formula & case & functional & remark & electrostatic potential offset between vacuum plateaus (top minus bottom) [mV] & frequency of the shearing vibration between rigid layers [cm^-1] & rigid-layer LBM frequency [cm^-1] \\
\hline
ZrSSe-on-SnSe2 bilayer, AbC BcA stacked, with the ZrSSe layer ordered Se-Zr-S upward & stacking listed bottom to top, anions in uppercase, layers strained to a common in-plane lattice constant & optB86b-vdW & not checked against measurements & 116.5 & 12.9 & 30.5 \\